Simulation summary

[r2SCAN] Ir4Sb5Te3 [#146]: density ρ = 10.91 g/cm³, signed distance to the hull of all other phases (positive above) = 50 meV per atom, E_coh = 4.42 eV/atom, N(EF) = 0.43 per eV per atom
[r2SCAN] Ti2TcFe [#123]: density ρ = 7.34 g/cm³, signed distance to the hull of all other phases (positive above) = 14 meV per atom, E_coh = 5.44 eV/atom, N(EF) = 0.58 per eV per atom